First-principles data

## ClSbSe (C2, no. 5)
r2SCAN+D3(BJ) results
remark: doubtful: it includes the strain energy of another functional's geometry
energy per atom referenced to the P21/m atomic arrangement: 82.14 meV/atom

## Ti3Co4Cu intermetallic (R-3m, no. 166)
hybrid DFT (HSE06) results
second-order elastic constant C33: 340.6 GPa
second-order elastic constant C44: 49.67 GPa
polycrystalline Poisson's ratio ν (Hill average): 0.356
isotropic aggregate VP: 6.194 km/s
vt (polycrystal): 2.930 km/s
θD^el: 427.8 K

## O8PSc2V (I-4m2, no. 119), at a pressure of 1.5 GPa
hybrid DFT (HSE06) results
electron effective mass m*: 1.51 m₀

## Lu4SnTe4 (C2/m)
PET-OMAD-S (machine-learned potential) results
formation energy: -1.01 eV/atom

## LuCrRh6 intermetallic (P4/mmm, no. 123)
WC results
DOS near EF (about ±0.2 eV): 0.847 states/eV per atom

## cesium sodium rhodium fluoride Cs2NaRhF6 (Fm-3m, no. 225)
MS2 results
formation energy: -2.38 eV/atom

## Mn4NiGa5 intermetallic (P4/mmm, no. 123)
DFT (r2SCAN) results
formation energy: -0.25 eV/atom

## cadmium mercury zinc telluride CdHg2ZnTe4 (R3m, no. 160)
WC results
remark: doubtful: it includes the strain energy of another functional's geometry
formation energy: -0.25 eV/atom